{"formula": "B2CS", "sg": "I-42d", "xc": "r2SCAN", "no": 2.765, "n (E ∥ c)": 2.647}
{"formula": "BiCrTiO6", "sg": "P42nm", "case": "at 300 K", "xc": "r2SCAN+U", "cubic anharmonicity of the forces at classical thermal amplitudes as a percentage of the harmonic term": 14, "percentage contribution of four-phonon processes to the scattering of heat-carrying phonons": 4, "coherence contribution to lattice thermal conductivity in percent": 4}
{"formula": "trigonal BaBiSbO6", "sg": "P-31c", "case": "at 600 K", "xc": "r2SCAN", "median mean free path Λ of thermal energy carriers [nm]": 12, "median speed of heat-carrying phonons [km/s]": 2.2, "median heat-carrier lifetime [ps]": 5.7}
{"formula": "TlNbOBr4", "sg": "C2", "xc": "r2SCAN+rVV10 and r2SCAN", "piezoelectric stress coefficient e33 maximized over crystal orientation [C/m2]": 1.34, "highest longitudinal piezoelectric charge constant d [pC/N]": 21.8, "largest piezoelectric shear constant d [pC/N]": 20.5, "absolute value of the hydrostatic piezoelectric charge coefficient [pC/N]": 11.3, "maximum longitudinal piezoelectric voltage coefficient g33* [mV m/N]": 183, "largest electromechanical coupling k_t² [%]": 22.8}
{"formula": "cubic ordered Hg0.25Cd0.75S", "sg": "P-43m", "xc": "r2SCAN", "binding energy Eb of the Frohlich hole polaron [meV]": 40, "Fröhlich polaron binding energy Ep (electron) [meV]": 16}
{"formula": "Mn3As", "sg": "Cmcm", "xc": "r2SCAN", "first moment of the normalized manganese partial phonon density of states [cm⁻¹]": 161, "first moment of the normalized arsenic partial phonon density of states [cm⁻¹]": 162}
{"formula": "rhombohedral InZr3F15", "sg": "R-3c", "case": "at 300 K", "xc": "r2SCAN", "median mean free path Λ of thermal energy carriers [nm]": 5.1, "median speed of heat-carrying phonons [km/s]": 2.4, "median heat-carrier lifetime [ps]": 2.0}
{"formula": "monoclinic ordered MgSiAs1.5P0.5", "sg": "C2", "xc": "r2SCAN + spin-orbit coupling", "Seebeck coefficient along the maximum-conductivity direction at zero doping and T = 900 K [uV/K]": -288, "intrinsic Seebeck coefficient along the second most conductive axis at 900 K [uV/K]": -375, "undoped Seebeck coefficient along the third-best conducting direction at 900 K [uV/K]": -395}